{"compound": "CsNaS", "space_group": "P42/mmc", "method": "hybrid DFT (HSE06)", "energy of formation [eV per atom]": -0.90}
{"compound": "Ga5PBi2Sb2", "space_group": "R3m", "method": "r2SCAN+D4", "energy of formation [eV per atom]": -0.12}